Computed values

Crystal	Symmetry	System	Functional	Remark	Result
HfO2 in the polar orthorhombic Pca2_1 structure with La replacing 6.25% and Sc replacing 6.25% of the cations, charge-balanced by vacancies on 3.12% of the O sites	-	unstressed, one Hf28La2Sc2O62 special quasi-random structure, single-domain, long axis labelled 1, positive 3 along the polarization relative to the fluorite parent phase	LDA	not checked against measurements	elastic stiffness constant C44 86 GPa; elastic stiffness constant C55 81 GPa; elastic stiffness constant C66 112 GPa
IGZO (InGaZnO4)	P2/m	hafnium on the indium site complexed with an oxygen interstitial, ordered cation sublattice, most stable configuration taken separately for each charge state	r2SCAN	its two charges lie on unlike sites or axes; not checked against measurements	ε(1+/1-) − Ev 1.42 eV; linear pressure coefficient of ε(+1/-1) − E_VBM -24 meV/GPa; shift per unit pressure of the (+1/-1) trap depth measured from the conduction band edge, EC − ET 44 meV/GPa
indium arsenide (InAs)	-	lithium interstitial, each chemical potential set to the energy per atom of the pure element	r2SCAN+rVV10 with HSE06 band edges	a lower state may be missing; not checked against measurements	defect formation enthalpy with the Fermi energy at midgap -1.21 eV; energetically most favorable charge state, Fermi level halfway between VBM and CBM 1 e
gas-phase reaction Hf(MeCp)2Me(OMe) + H2O → Hf(MeCp)2(OH)(OMe) + CH4	-	-	transition-state theory on CCSD(T)//PBE0-D3(BJ)	not checked against measurements; the barrier from the reactants' complex may be much higher	lg(k′/s⁻¹) at 200 °C and 100 Pa coreactant partial pressure, pseudo-first-order -4.8; lg(k′/s⁻¹) at 300 °C and 100 Pa coreactant partial pressure, pseudo-first-order -3.6; lg(k′/s⁻¹) at 400 °C and 100 Pa coreactant partial pressure, pseudo-first-order -2.8
an interstitial O2 molecule in amorphous In-Ga-Zn oxide (In:Ga:Zn = 3:1:2)	-	charge -1, as a superoxide ion, with O bonded to In at 2.35 Å, In at 2.50 Å, and O bonded to Ga at 2.28 Å, In at 2.34 Å	r2SCAN	a learned potential made the glass	d_O–O 1.314 angstrom; highest defect-mode frequency in the harmonic, fixed-host approximation 1190 1/cm; ⟨q_Bader⟩ of those O atoms -0.41 e
Zn2SnO4	P4122	Ga on Zn's site, on the 4a site with 6 O neighbours at a mean 2.13 Å	DD-RSH-CAM	-	minimum Ga–O interatomic distance in charge state +1 1.95 angstrom; displacement of Ga from the lattice site in charge state +1 0.04 angstrom
transition state in the aqueous cleavage of the In-O bond of [In(OH)3-OSi(OH)3]⁻ (a cluster model of a silicate of In) by water	-	3 further explicit waters, in pure water, hydrolysis; at this point: In-O breaks	ωB97M-V/SMD//B3LYP-D4	-	In–O(leaving group) Wiberg bond index 0.06; partial charge on the central In from IAO population analysis 1.58 e; partial charge on the leaving oxygen from intrinsic atomic orbital analysis -0.93 e
Si(111):OH (one OH bound to each first-layer Si)	-	etch step (*Si)3Si(OH) + HBr(g) → (*Si)3SiBr + H2O(g) (HBr replacing OH), 1.15 nm² supercell	RPBE//r2SCAN+rVV10	r2SCAN+rVV10 missed its lab check on barriers; a higher saddle may lie on the way; the saddle covers only a later part of the step	activation energy relative to the start of the reaction path 0.80 eV; E(TS) − E(separated reactants) 0.74 eV
SiClBr2 + Cl⁻ channel of DEA to gaseous SiCl2Br2	-	-	B2GP-PLYP-D3(BJ)//ωB97X-D3(BJ)	not checked against measurements	Eth (thermochemical, 0 K) 0.97 eV
tantalum disilicide (TaSi2)	P6222	ruthenium on the tantalum site, rich conditions defined by equilibrium with the elemental solids or by vacancy formation energies falling to zero, other intermetallic or compound phases disregarded	PBEsol on r2SCAN geometries	not checked against measurements	solution energy of Ru under Ta-rich conditions, relative to bulk Ru 0.71 eV; solution energy of Ru under Si-rich conditions, relative to bulk Ru -1.04 eV
clean Ru(0001)	-	reaction Hf(MeCp)2Me(OMe) → C14H19HfO* + H* (by C-H scission; Hf(MeCp)2Me(OMe) = methoxo(methyl)bis(methylcyclopentadienyl)hafnium) at a full inhibitor layer of butylphosphonic acid (bound by BuPO3H2 → PC4H10O3* + ½ H2; 5.7 per nm²), 1.57 nm² surface unit cell	optB88-vdW//r2SCAN+rVV10	not checked against measurements; a surface atom is drawn up, over an unknown barrier; from a constrained structure, not a true saddle; the reference layer relaxed to a lower form	apparent barrier (transition state vs. separated reactants) 6.91 eV; surface reaction barrier starting from the adsorbed state 7.81 eV; transition-state energy difference between the inhibited and uninhibited surfaces (inhibited − uninhibited, each at its best site) 8.48 eV
lone ruthenium atom on a free-standing one-layer 1H-WSe2 membrane with one missing Se atom in the top face	-	-	r2SCAN+rVV10	not checked against measurements; from below, a trap on the path costs more to leave; assumes that the spin changes freely	through-sheet diffusion barrier from above, starting at the landing site 3.71 eV; permeation barrier through the sheet from the lower side, relative to the adsorption site where the atom lands 0.95 eV
rhodium silicide (RhSi)	P21/c	r2SCAN-relaxed structure, a < b < c	r2SCAN	-	resistivity-mean free path product ρλ in the constant-λ approximation (from the orientationally averaged conductivity) 97.8 ×10⁻¹⁶ Ω m²
atomic H on C-precovered Rh(111) (4.0 C/nm²)	-	1.01 nm² surface supercell	rev-vdW-DF2	-	closest H(ads)–Rh(surf) contact 1.84 angstrom
hydroxylated wurtzite ZnO(0001), with 5.6 bridging OH per nm²	-	reaction O-H* + Sn(tBu)(NMe2)3 → O-Sn(tBu)(NMe2)2* + HNMe2 (first ligand exchange), 1.08 nm² cell	r2SCAN+rVV10	the polar slab has an unscreened field	TS distance between the H and N atoms that become bonded 1.34 angstrom; TS distance between the Sn and O atoms that become bonded 2.10 angstrom; d(O–H) at the TS (bond cleaved) 1.18 angstrom; d(Sn–N) at the TS (bond cleaved) 2.32 angstrom; lower bound on the imaginary frequency of the transition state 909 1/cm
zinc blende GaN with Zn on 16.7% of the cation sites and Si on 16.7% of the cation sites	-	stress-free, one quasi-random Ga32Zn8Si8N48 cell	LDA	not checked against measurements	energy difference from the wurtzite phase, E − E_wurtzite -19.8 meV per formula unit